compound & symmetry & functional & result & lab value \\
\hline
luzonite AlAs$_{4}$Ga$_{3}$ & - & r2SCAN & density 4.88 g/cm^3; energy relative to competing phases 3 meV/atom; cohesive energy 3.44 eV atom⁻¹ & - \\
Ho$_{2}$MnOs$_{3}$ & R-3m & r2SCAN & density 14.97 g/cm^3; energy relative to competing phases 12 meV/atom; DOS(E$_{F}$) 0.82 per eV per atom & - \\
niobium monoxide (NbO) & Pm-3m & r2SCAN & density 7.23 g/cm^3; energy relative to competing phases -51 meV/atom; cohesive energy 6.85 eV atom⁻¹; DOS(E$_{F}$) 0.35 per eV per atom & density 7.3 g/cm³ (X-ray), cohesive energy 7.3 eV per atom (heat of atomization of crystalline solid) \\
Cd$_{4}$HgTe$_{5}$ & R3m & r2SCAN & density 6.07 g/cm^3; energy relative to competing phases 1 meV/atom; cohesive energy 2.10 eV atom⁻¹ & - \\
Fe$_{5}$Ge & P-3m1 & r2SCAN & density 8.14 g/cm^3; energy relative to competing phases 7 meV/atom; cohesive energy 4.59 eV atom⁻¹; DOS(E$_{F}$) 0.59 per eV per atom & - \\
C$_{2}$In$_{2}$NbTi$_{3}$ & P3m1 & r2SCAN & density 6.71 g/cm^3; energy relative to competing phases 0 meV/atom; cohesive energy 5.80 eV atom⁻¹; DOS(E$_{F}$) 0.29 per eV per atom & - \\
PtSbSi & Pbca & r2SCAN & density 9.79 g/cm^3; energy relative to competing phases -23 meV/atom; cohesive energy 4.82 eV atom⁻¹ & - \\
O$_{7}$RuY$_{3}$ & C222$_{1}$ & r2SCAN & density 5.61 g/cm^3; energy relative to competing phases -9 meV/atom; cohesive energy 6.55 eV atom⁻¹ & - \\
Rh$_{2}$SnY$_{2}$ & C2/c & r2SCAN & density 7.82 g/cm^3; energy relative to competing phases 12 meV/atom; cohesive energy 5.37 eV atom⁻¹; DOS(E$_{F}$) 0.71 per eV per atom & - \\
O$_{4}$V$_{2}$Zr & Cmmm & r2SCAN+U & density 5.15 g/cm^3; energy relative to competing phases 164 meV/atom & - \\
CLa & I4/mmm & r2SCAN & density 6.13 g/cm^3; energy relative to competing phases 533 meV/atom; cohesive energy 5.53 eV atom⁻¹; DOS(E$_{F}$) 0.67 per eV per atom & - \\
Ca4Al6O13 & I-43m & r2SCAN+rVV10 & density 2.61 g/cm^3; energy relative to competing phases 71 meV/atom; cohesive energy 6.28 eV atom⁻¹ & density 2.5 g/cm³ (sodalite type, single crystal, directly measured density) \\
CI$_{2}$Tb$_{2}$ & P-3m1 & optB86b-vdW & density 7.19 g/cm^3; energy relative to competing phases 27 meV/atom & - \\
Ag$_{2}$GeMnSe$_{4}$ & I-4 & r2SCAN & density 5.36 g/cm^3; energy relative to competing phases -1 meV/atom; cohesive energy 3.29 eV atom⁻¹ & - \\
Ag$_{2}$SeSiTe$_{2}$ & Cmc2$_{1}$ & r2SCAN & density 5.63 g/cm^3; energy relative to competing phases 62 meV/atom; cohesive energy 3.07 eV atom⁻¹ & - \\
HfTe$_{4}$ & P2$_{1}$/m & r2SCAN & density 6.44 g/cm^3; energy relative to competing phases 27 meV/atom; cohesive energy 3.67 eV atom⁻¹ & - \\